two layers of pseudomorphic Ni on Cu(111) by PBEsol (remark: the added element's arrangement is assumed) -> d-band center εd (top-layer Ni, vs. EF) -1.44 eV